DFT results

| compound | space group | case | measured | theory | remark | result |
|---|---|---|---|---|---|---|
| Sn2GeSi | Pmm2, no. 25 | - | - | PBEsol | - | a-axis lattice constant 4.230 Å; lattice parameter b 4.286 Å; cell length c 6.086 Å; theoretical density 5.090 g/cm3; nearest-neighbor distance averaged over all atoms 2.551 Å |
| Sc3In2AlN6 | C2/m | -0.8% biaxial strain in the (001) plane | - | MACE-MPA-0+D3(BJ) (machine-learned potential) | - | strain-induced change in total energy 1.768 meV/atom; mean in-plane normal stress in the tension-positive convention -3.208 GPa |
| MoAl2 | Fm-3m, no. 225 | - | - | r2SCAN | doubtful | magnetic moment 0.6 Bohr magnetons per atom |
| Ta2O5 | Cm, no. 8 | +1.5% [100]/[010] shear strain | - | r2SCAN | - | hole effective mass mh* harmonically averaged over directions 2.240 m0; strain-induced change in total energy 0.570 meV/atom; shear stress 0.935 GPa |
| TaW2MoSe8 | P3m1 | - | - | PBE+D3(BJ) | - | a-axis lattice constant 3.317 Å; cell length c 25.42 Å; theoretical density 8.747 g/cm3; nearest-neighbor distance averaged over all atoms 2.548 Å; distance from selenium to the closest atom in its first coordination shell 2.535 Å; first-shell Se bond distance (max.) 2.574 Å |
| HfWS2Se2 | P3m1, no. 156 | at 1 GPa | - | PBE+D3(BJ) | - | volume per atom 20 Å³ per atom |
| Pd3NiGe4 | Pm, no. 6 | - | - | r2SCAN | doubtful: it includes the strain energy of another functional's geometry | E_form -0.4 eV atom⁻¹ |
| WCu | Pm-3m, no. 221 | - | - | PBE | - | theoretical density 14.67 g/cm3; nearest-neighbor distance averaged over all atoms 2.630 Å; a-axis lattice constant 3.037 Å; mean bond length between the Cu site and its 8 nearest neighbours 2.630 Å |
| CrSi2 | P6_422, no. 181 | -1.2% [0001] uniaxial strain | unstrained CrSi2 (C40, P6222): density 5 g/cm³ (pycnometry); unstrained CrSi2 (hexagonal, P6222): a = 4.428, c = 6.363 Å | PBEsol | - | a-axis lattice constant 4.378 Å; cell length c 6.239 Å; theoretical density 5.202 g/cm3; nearest-neighbor distance averaged over all atoms 2.433 Å; distance from silicon to the closest atom in its first coordination shell 2.433 Å; first-shell Si bond distance (max.) 2.529 Å |
| 3C-SiC | F-43m | +1% biaxial strain in the (001) plane, other dimensions held | unstrained SiC (cubic, F-43m): smallest direct gap 6.0 eV (300 K) | HSE06@PBE | - | calculated smallest direct gap 5.704 eV |
| ZrSi5C4Ge2 | Pmm2, no. 25 | - | - | GFN1-xTB (tight binding) | doubtful: it relaxed to a cell whose proportions differ from the given one's by over 8% | calculated smallest direct gap 0.147 eV |
| Li2Co3F8 | R-3m, no. 166 | - | - | rev-vdW-DF2 | doubtful: the gap is so narrow that the bands may be crossed or inverted | calculated band gap Eg 0.0 eV |
| TiTaO4 | P-4m2, no. 115 | - | - | LAK | - | magnetic moment 0.2 Bohr magnetons per atom |
| HfTi3N4 | Pm-3m, no. 221 | - | - | LDA | - | E_form -2.4 eV atom⁻¹ |
| YHg | Pm-3m, no. 221 | - | - | CHGNet 0.3.0 (machine-learned potential) | - | K0 60 GPa |
| MnFeAlAs | P2_1, no. 4 | [100] axis strained by +2%, remaining dimensions unchanged | - | LAK | - | magnetic moment 1.1 Bohr magnetons per atom |
| Mo3ReS5Se3 | P3m1, no. 156 | - | - | r2SCAN+rVV10 | - | mean density of states in a window of roughly ±0.4 eV centred on EF 0.198 states/eV per atom; near-EF spin polarization 43.85 %; largest local magnetic moment (spin contribution) 0.532 μ_B |
| Sr2WTeO8 | I-4, no. 82 | - | - | r2SCAN | - | average electron effective mass 1.02 m0 |
| kochkarite (PbBi4Te7) | - | (0001) plane strained biaxially by +1.5%, remaining dimensions unchanged | - | GFN1-xTB (tight binding) | - | strain-induced change in total energy 6.046 meV/atom; mean in-plane normal stress in the tension-positive convention 1.984 GPa |
| TaCu | R-3m, no. 166 | +0.75% equibiaxial strain in (0001) | - | PET-MAD-S 1.6 (machine-learned potential) | - | strain-induced change in total energy 1.863 meV/atom; mean in-plane normal stress in the tension-positive convention 2.550 GPa |
| CaCu2O2 | I4_1/amd, no. 141 | - | - | GLLB-SC | - | calculated smallest direct gap 3.129 eV |
| WMoTe4 | P-6m2, no. 187 | +3.6% [1-100]/[0001] shear strain | - | rev-vdW-DF2 | - | calculated band gap Eg 0.7 eV |
| CaLa3As3S | P-6m2, no. 187 | - | - | MACE-MPA-0 (machine-learned potential) | - | lowest optical phonon frequency at Γ (imaginary shown as negative) 46.57 cm-1 |
| zinc-blende CdTe | - | +1% equibiaxial strain in (110) | unstrained CdTe (cubic, F-43m): band gap 1.45 eV | PBE | - | calculated smallest direct gap 0.496 eV |